Simulation summary

r2SCAN+rVV10 predicts that C4H5ON2Br (space group No. 2) has a K0 of 13 GPa.
r2SCAN gives IrRhLaP2 (space group No. 129) an Ir–P nearest-neighbor distance of 2.36 Å, a Rh–P nearest-neighbor distance of 2.49 Å and a La–P nearest-neighbor distance of 3.14 Å.